First-principles data

crystal	symmetry	method	result
CaCrO7P2	P-1	r2SCAN+U	rms displacement at 298 K (Ca, a) 0.106 Å; rms displacement at 298 K (Ca, b) 0.079 Å; rms displacement at 298 K (Ca, c) 0.101 Å; rms displacement at 298 K (Cr, a) 0.069 Å; rms displacement at 298 K (Cr, b) 0.074 Å; rms displacement at 298 K (Cr, c) 0.097 Å
cadmium metagermanate perovskite	Pnma	r²SCAN	rms displacement at 298 K (O, a) 0.076 Å; rms displacement at 298 K (O, b) 0.074 Å; rms displacement at 298 K (O, c) 0.071 Å